First-principles data

* HfPdCu(110) surface (space group I4mm, No. 107), film thickness 9.5 Å: LDA work function 4.54 eV